Computed values

crystal; symmetry; system; functional; largest ratio of power factor to scattering time at 300 K [×10¹⁰ W/(m K² s)]; largest ratio of power factor to scattering time at 600 K [×10¹⁰ W/(m K² s)]; largest ratio of power factor to scattering time at 900 K [×10¹⁰ W/(m K² s)]
In6Se7; P21/m, no. 11; hole carriers; HSE06 with spin–orbit coupling; 2.5; 6.7; 9.9